First-principles data

hexagonal Sc3In [P63/mmc] by rev-vdW-DF2 → total magnetic moment per atom 0.34 μ_B/atom [experiment: saturation moment per atom 0.0413 μB]
L12 Ni3Al by r2SCAN0 → total magnetic moment per atom 0.32 μ_B/atom [experiment: saturation moment per atom 0.0575 μB (L12)]
EuO [Fm-3m] by r2SCANh → total magnetic moment per atom 3.50 μ_B/atom [experiment: saturation moment per atom 3.5 μB (NaCl type, 0 K)]
B2 ScIr [Pm-3m] by BLYP → total magnetic moment per atom 0.00 μ_B/atom
thortveitite-type Mn2P2O7 by PBE0 (remark: in its own antiferromagnetic order) → total magnetic moment per atom 0.00 μ_B/atom
Heusler Ni2ZrAl by optB86b-vdW → total magnetic moment per atom 0.00 μ_B/atom
BaCuB2O5 [C2] by RPBE (remark: in its own antiferromagnetic order) → total magnetic moment per atom 0.00 μ_B/atom
Nb3Br8 (niobium bromide) [R-3m] by GGA-PBEsol → total magnetic moment per atom 0.00 μ_B/atom
monazite CePO4 by r²SCAN → total magnetic moment per atom 0.17 μ_B/atom
orthorhombic CuFe2S3 by r2SCAN+rVV10 (remark: in its own antiferromagnetic order) → total magnetic moment per atom 0.00 μ_B/atom
MgCu2-type CeAl2 by vdW-DF-cx → total magnetic moment per atom 0.30 μ_B/atom
orthorhombic YFeO3 [Pnma] by revPBE (remark: in its own antiferromagnetic order) → total magnetic moment per atom 0.00 μ_B/atom
Ni3Si (nickel silicide) [Pm-3m] by vdW-DF-cx → total magnetic moment per atom 0.00 μ_B/atom
layered perovskite Sr2RuO4 [I4/mmm] by vdW-DF2 (remark: in its own antiferromagnetic order) → total magnetic moment per atom 0.00 μ_B/atom
GdAlO3 perovskite [Pnma] by HSEsol (remark: in its own antiferromagnetic order) → total magnetic moment per atom 0.00 μ_B/atom
KEuGeS4 [P21] by optB86b-vdW → total magnetic moment per atom 0.87 μ_B/atom